Simulation summary

transition-state theory on HSE06-D3(BJ)//r²SCAN+rVV10 run on fluorinated wurtzite ZnO(10-10) with 11.9 F/nm², ligand transfer F* + Ga(NMe2)3 → NMe2* + GaF(NMe2)2, which hands NMe2 to a top Zn atom (originally bonded to 4 F and 1 O), surface unit cell of 1.34 nm² (remark: r2SCAN+rVV10 missed its lab check on barriers; a higher saddle may lie on the way; its electronic state is in doubt; the path was followed in a higher electronic state; the surface is metastable, as it has a lower form) finished: log10 of the unimolecular rate constant in s⁻¹ at 150 °C, adsorbed state to transition state = -7.2, log10 of the unimolecular rate constant in s⁻¹ at 250 °C, adsorbed state to transition state = -3.3, log10 of the unimolecular rate constant in s⁻¹ at 350 °C, adsorbed state to transition state = -0.6
HSE06 run on Al vacancy near the interface of Si3N4 deposited on the polar faces of Al0.25Ga0.75N, d = 5.8 Å from interface 1 on the Al0.25Ga0.75N side, metal-polar Al0.25Ga0.75N (0001) contacting Si3N4, 4×N coordination (remark: one site in one model; a broken-symmetry spin state) finished: net magnetic moment (spin only) in charge state +1 = 2 μ_B, shortest N-N distance across the vacancy in charge state +1 = 3.50 Å, largest atomic Hirshfeld spin population, on N, charge state +1 = 0.75 μ_B
PBEsol run on α-cristobalite SiO2(101) with 4.9 single silanols per nm², band of the O-H stretch of OH bonded to Hf (the higher in wavenumber of 2 such; one mode per cell) at the reacting site after the step O-HfCl2(OH)* + H2O → O-HfCl(OH)2* + HCl (earlier: HfCl4 binds at O-H and loses Cl as HCl, then H2O replaces the grafted group's Cl with OH, releasing HCl), 1.6 nm² cell (remark: not checked against measurements; the product may have lower forms) finished: infrared intensity I⊥ (per cell, field perpendicular to the surface plane) = 100 km/mol
r²SCAN molecular dynamics run on AlSb [F-43m], aluminum recoil atom, E_PKA = 18.8 eV, one run, T = 0 K, 144 atoms, CN = 4 (Sb), initial velocity along [-1 -0.72 0.65], 11° off the PKA→bonded neighbor vector, impact parameter b = 0.5 Å to Sb 2.6 Å ahead finished: E_kin of the PKA at 37.23 fs = 1.68 eV, E_kin of the PKA at 53.48 fs = 4.80 eV, E_kin of the PKA at 80.61 fs = 4.01 eV, E_kin of the PKA at 119.95 fs = 3.67 eV, E_kin of the PKA at 182.78 fs = 1.53 eV, E_kin of the PKA at 273.4 fs = 0.07 eV
r²SCAN run on amorphous mixed oxide of indium, gallium and zinc in the atomic proportions 3:2:1, O atom (bonded to 2 In, 1 Ga and 1 Zn; 3.83 Å from the defect) at an O vacancy (charge +2; the missing O was bonded to 1 In, 1 Ga and 2 Zn; nearest metals Ga at 2.3 Å, Zn at 2.3 Å, Zn at 2.5 Å, In at 2.6 Å and Zn at 3.1 Å) (remark: such values missed their lab check; a learned potential made the glass) finished: NQCC C_Q for ¹⁷O = 2.15 MHz, η (EFG) = 0.29
r²SCAN on HSE06 geometries run on sapphire (Al2O3), defect pair of a hafnium dopant on an aluminum site and the hydrogen interstitial, charge -1, spin 1/2, about C1 symmetry, nucleus: O with 3 Al at 1.81 to 1.91 Å and 1 Hf at 2.09 Å, 2.09 Å from the atom with the most spin finished: Voronoi spin population of the atom = 0.059 electrons
optB88-vdW on rev-vdW-DF2 geometries run on clean Ir(111), ordered monolayer of the sulfonic acid C12H26O3S (R-SO3H → RSO3* + ½ H2, R = dodecyl), surface density 3.93 molecules per nm², 1 in each cell (remark: not checked against measurements; noisy by about 0.05 eV) finished: work function of the surface without the monolayer = 5.77 eV
LAK on r²SCAN geometries run on amorphous In-Ga-O with In:Ga = 1:2, Ga atom (bonded to 5 O; 3.41 Å from the defect) at an O vacancy holding one H (charge -1; as H on metal; the missing O was bonded to 3 Ga; nearest metals Ga at 1.6 Å, In at 2.2 Å, Ga at 2.3 Å, Ga at 2.9 Å and Ga at 3.4 Å) (remark: such values missed their lab check; a learned potential made the glass; metals trap two of the electrons, and in HSE06 such forms are almost never as stable as charge +1) finished: ⁷¹Ga quadrupolar coupling constant C_Q = 17.8 MHz
RPBE run on lone Mn adatom at a step of Rh(100) whose edge runs along a close-packed row (remark: the same calculation in r2SCAN+rVV10 missed its lab check on metal adatoms) finished: adatom binding energy at the foot of the step, relative to the free atom (negative if bound) = -3.884 eV
G0W0@ωB97X-D3(BJ)//ωB97X-D3(BJ) run on gaseous PCl2(NHMe), name: dichloro(methylamino)phosphine finished: binding energy of the occupied level numbered 7 from the HOMO, degenerate sets counted once = 14.2 eV, binding energy of the occupied level numbered 8 from the HOMO, degenerate sets counted once = 14.4 eV, binding energy of the occupied level numbered 9 from the HOMO, degenerate sets counted once = 15.7 eV, binding energy of the occupied level numbered 10 from the HOMO, degenerate sets counted once = 15.9 eV, binding energy of the occupied level numbered 11 from the HOMO, degenerate sets counted once = 17.0 eV, binding energy of the occupied level numbered 12 from the HOMO, degenerate sets counted once = 19.6 eV
r²SCAN run on a Si dangling bond (backed by two C and one O) with added H near the interface of SiO2 on 3C-SiC(001), 0.8 Å into the 3C-SiC from interface 1 (remark: one site in one model; this method missed its lab check) finished: relaxed Si-H bond length, charge 0 = 1.434 Å, ωe of the Si-H stretch, charge state 0 = 2562 cm-1, anharmonic Si-H stretch wavenumber, charge state 0 = 2514 cm-1, harmonic Si–²H stretching frequency, charge state 0 = 1843 cm-1, ν_anh(Si-D), charge 0 = 1818 cm-1
r²SCAN run on Al3Ru2 [I4/mmm], vacancy-mediated migration of hafnium, starting from Hf_Ru + V_Ru, lowest-energy pair with Hf moved to the Al site (remark: this method missed its lab check; an upper bound) finished: Q at fixed vacancy concentration = 2.88 eV
r²SCAN ΔSCF run on 4H-SiC [P63mc], defect pair of carbon on the silicon site and silicon on the carbon site, 4H polytype, charge 0, on the Si site with 4 C at 1.88 to 1.89 Å and the C site with 4 Si at 1.88 to 1.90 Å, atom: C with 3 C at 1.65 to 1.66 Å and 1 Si at 1.85 Å, part of the defect (remark: such values missed their lab check) finished: C 1s XPS chemical shift vs. the mean of all carbon sites in the defect-free crystal = 2.30 eV, C 1s BE shift due to initial-state effects, relative to the pristine bulk value averaged over C sites = 2.47 eV, ΔEB(C 1s) due to final-state effects (vs. site-averaged C in the pristine host) = -0.17 eV
r²SCAN on HSE06 geometries run on monoclinic HfO2, defect pair of a strontium dopant on a hafnium site and a tungsten dopant on a hafnium site, charge +1, spin 1/2, about C1 symmetry, nucleus: Hf with 7 O at 1.97 to 2.56 Å, 2.08 Å from the atom with the most spin (remark: this charge is never the stable one; the isotropic part lacks core polarization) finished: ¹⁷⁷Hf Fermi contact hyperfine interaction = -22.5 MHz, ¹⁷⁷Hf anisotropic hyperfine parameter b (A∥ = a + 2b) = -0.89 MHz
DD-r²SCAN run on zinc-blende GaP, nickel dopant on a gallium site, ground-state configuration in each charge state (remark: not checked against measurements) finished: (−/2−) CTL above the VBM = 1.71 eV, linear pressure coefficient of ε(-1/-2) − E_VBM = -10 meV/GPa, shift per unit pressure of the (-1/-2) trap depth measured from the conduction band edge, EC − ET = -8 meV/GPa [measured: GaP (F-43m): defect level above the valence band = 1.55 eV (for Ni, double acceptor (-/=))]
r²SCAN run on amorphous In-Zn-O with In:Zn = 1:3, In atom (bonded to 6 O; 3.21 Å from the defect) at an O vacancy with one H 2.4 Å away (charge -1; as H on metal; the missing O was bonded to 1 In and 3 Zn; the metals nearest to the vacant site are In at 1.7 Å, Zn at 1.8 Å, Zn at 2.0 Å, Zn at 2.3 Å and In at 3.3 Å) (remark: such values missed their lab check, which had only other elements; a learned potential made the glass; it may ionize in a larger cell; metals trap two of the electrons, and in HSE06 such forms are almost never as stable as charge +1) finished: ¹¹⁵In NQCC (C_Q) = -194 MHz, η (EFG) = 0.86
r²SCAN+rVV10 run on fluorinated bixbyite Y2O3(111) slab with 3.1 bridge-site F atoms per nm² of surface, Cl atom (bonded to 2 Y of the surface) of reacted SiMe3Cl (split into C3H9Si (on O) and Cl (on Y)), adsorbed at an areal density of 0.52/nm² (remark: other products may be lower) finished: min. Cl-Y bond length (to surface) = 2.71 Å, length of the longest bond from chlorine to surface yttrium = 2.90 Å, z coordinate relative to the highest non-hydrogen atom of the slab without adsorbate = 0.8 Å
ωB97M-V/C-PCM//B3LYP-D4 run on the aqueous cleavage of the Si-H bond of Si(OH)3-H by NH2O⁻, 3 further explicit waters, etchant at 1 mol/L, associative path (remark: this method missed its lab check; in ωB97M-V/SMD it lies below a neighboring minimum, so is no barrier from that side) finished: TS3 free energy referenced to the free reactants (H transfer, 25 °C) = 0.7 kJ/mol
detailed balance with unit sticking on r²SCAN+rVV10//rev-vdW-DF2 run on Al(N(CH3)2)2(Me-AMD) adsorbed on the Al/Sc-terminated Al3Sc(111) surface, Me-amd: N,N'-dimethylacetamidinate (remark: the same calculation in rev-vdW-DF2 missed its lab check on binding energies) finished: common logarithm of the desorption rate coefficient k_des in s⁻¹ at 200 °C = 1.3
r²SCAN+rVV10 run on Si0.5Ge0.5(100) 2×1 with a single Cl bonded to each dimer atom, etch step (*Ge)2(*GeCl)SiCl + Cl(g) → (*Ge)2SiCl2 + *GeCl• (Cl• breaking the Si-Ge dimer bond, from the Si side), site with one Si atom initially bonded to one Cl (2.04 Å) and three Ge (2.38, 2.39, 2.46 Å), 1.22 nm² surface cell (remark: this method missed its lab check on barriers; its electronic state is in doubt; one random arrangement of the alloy; semilocal DFT tends to lower or remove radicals' barriers) finished: ETS − EIS = 0.02 eV, reverse activation barrier, Ea,rev = 0.32 eV
HSE06 on r²SCAN geometries run on amorphous In-Ga-Zn oxide (In:Ga:Zn = 2:1:3), Ga atom (bonded to 4 O at 1.82 to 1.89 Å) (the lower in coupling of 2 such), defect-free, quenched sample 3 (remark: such values missed their lab check; a learned potential made the glass) finished: ⁷¹Ga quadrupolar coupling constant C_Q = -22.7 MHz
PBEsol with a finer k-mesh on r²SCAN+rVV10 geometries run on short-circuited W(110)/Hf0.5Zr0.5O2(001)/W(110) capacitor with a polar Pca2_1 film, 8 cation planes thick, ordered alloy, bcc W strained to fit the film, abrupt single-domain model, polarization counted from cubic fluorite, with Zr in place of all the outermost cations at its top interface, polarized away from the top interface (remark: the same calculation in HSE06 missed its lab check) finished: EC − EF at the interface that the polarisation points away from = 1.37 eV, conduction-band offset from the electrode Fermi level (P toward the interface) = 1.77 eV, p-type Schottky barrier with polarisation pointing away from the interface = 2.68 eV, hole Schottky barrier height with polarization pointing toward the interface = 2.28 eV
r²SCAN ΔSCF on HSE06 geometries run on amorphous HfO2 on amorphous InGa3Zn2O8, O atom (bonded to 1 H at 0.97 Å and 2 Hf at 2.15 to 2.18 Å; bonded to the added H; 0.1 Å into the amorphous InGa3Zn2O8 from the interface) at an O vacancy with added 2 H (charge +4; 1.0 Å into the amorphous HfO2 from the interface) in a stack (remark: atoms' shifts narrowly missed their lab check; one small model of the interface; includes a wider rearrangement of the stack; the passivant doesn't stay bonded at the defect) finished: EB(O 1s, with defect) − EB(O 1s, same atom without defect) = 2.57 eV
ωB97M-V/SMD//B3LYP-D4 run on the aqueous cleavage of the In-O bond of InF2(H2O)-OIn(OH)2(H2O) (a cluster model of In2O3) by HF with H3O⁺, 3 further explicit waters, etchant at 1 mol/L, its parts already together, a path on which the metal first binds the new group (remark: this method missed its lab check; the change with temperature is unreliable; the metal has fewer neighbors than in many solids, so may react far more easily than its film; the metal may hold too few waters; ωB97M-V's barriers on metals are below measured ones; forms with a further bridge, which can be much lower, were left out) finished: ΔG‡ at 80 °C (maximum rise in G from the reactants or any prior minimum) = 47.8 kJ/mol, log₁₀(k_TST/s⁻¹) per bond (80 °C, [preassociated etchant] = 1 M) = 5.8